First-principles data

When silicon carbide (SiC) [Imm2] is calculated with GFN1-xTB (tight binding), the lowest ω_opt(Γ) (< 0 if imaginary) is 251.6 cm-1.

We ran r2SCAN on SrCrF₆ [R3̄m] and found that its E_form is -3.35 eV/atom.

When Sc₂SiS [R3̄m] is calculated with HSE06 (remark: doubtful: it includes the strain energy of another functional's geometry), the E_form is -1.39 eV/atom.

When CrTaF₆ [Fm3̄m] is calculated with r²SCAN+rVV10, the calculated Eg is 0.00 eV.

When HgZn4S3Te2 [Imm2] is calculated with PBEsol, the average volume per atom is 23.6 A^3/atom.

When MgNiO₂ [Pmmm] ([001] axis strained uniaxially by -4.5%) is calculated with HSE06, the distance from Mg to its farthest first-shell neighbor is 2.117 angstrom and the ⟨ε⊥⟩ is 1.172 %.

We ran HSE06 on Zn₂In [Cmcm] (remark: without LO-TO splitting) and found that its highest-frequency Γ mode without LO–TO splitting is 145 cm-1.

When LiH3O2 [C2/m] is calculated with rVV10, the E_form is -1.38 eV/atom. As measured, it has a formation enthalpy of -188.77 kcal/mol (single crystal, 298 K).

We ran r2SCAN on MgZn₂HgTe₄ [Pm] and found that its calculated Eg is 1.02 eV.

When W2TaMo3 [Cmm2] (on the lattice of Ti2TaMo3) is calculated with PBEsol, the electronic density of states near the Fermi level (within about 0.2 eV) is 0.475 states/eV per atom, the ħω_p (directional average) is 7.097 eV and the directionally averaged resistivity–mean free path product is 8.245 10⁻¹⁶ Ω m².

When Cd6S5Se [P31m] is calculated with r2SCAN, the average volume per atom is 25.9 A^3/atom.

When LaH₂Br [R3̄m] (external pressure of 1.5 GPa) is calculated with r²SCAN+D3(BJ), the lowest ω_opt(Γ) (< 0 if imaginary) is 45.65 cm-1.